{"formula": "Li₂CaIn", "sg": "Fm3̄m, No. 225", "xc": "DFT (r2SCAN)", "calculated E_gap [eV]": 0.00}
{"formula": "YAu₄Si₂", "sg": "Cmmm, No. 65", "xc": "DFT (r2SCAN)", "Bader volume averaged over Y sites [Å3]": 15.3, "Bader volume averaged over Au sites [Å3]": 21.1, "Bader volume averaged over Si sites [Å3]": 14.0}
{"formula": "Ac₃CrN₅", "sg": "I4/mcm, No. 140", "xc": "hybrid DFT (HSE06)", "calculated E_gap [eV]": 1.24}
{"formula": "Na₂ThPuTe₄", "sg": "P2/m, No. 10", "xc": "r²SCAN+rVV10", "heat of formation [eV per atom]": -1.36}
{"formula": "CaCu3Ga5", "sg": "Cmcm", "xc": "DFT (r2SCAN)", "ρλ along the worst axis [×10⁻¹⁶ Ω m²]": 21.2}
{"formula": "WCrP₂", "sg": "Pmc2₁, No. 26", "xc": "DFT (r2SCAN)", "elastic modulus c11 [GPa]": 239, "elastic modulus c12 [GPa]": 92.0, "elastic modulus c13 [GPa]": 68.7, "elastic modulus c22 [GPa]": 343, "elastic modulus c23 [GPa]": 90.7, "elastic modulus c33 [GPa]": 274}
{"formula": "Ba₈SrAu₆", "sg": "R3̄, No. 148", "xc": "r²SCAN+rVV10", "D(E_F) with spin-orbit interaction [per eV per atom]": 0.54}
{"formula": "CsAg₃HfS₄", "sg": "P4̄3m, No. 215", "xc": "r²SCAN+rVV10", "minimum hafnium–sulfur bond distance d_min [Å]": 2.37, "minimum silver–sulfur bond distance d_min [Å]": 2.66, "minimum cesium–sulfur bond distance d_min [Å]": 3.16}